With HSE06, we obtain for In₂Zr₃Te₆ (C2/m) a calculated VBM–CBM gap of 0.0 eV.
With r2SCAN+rVV10, we obtain for Sn₃Ge₈VTe₁₂ (Cm) (remark: the magnetic order is undecided) a highest magnetic moment on any atom of 2.63 Bohr magnetons, a μ_0M_s of 0.05 T and a ferromagnetic stabilization energy relative to the lowest competing magnetic order of 3 meV per magnetic atom.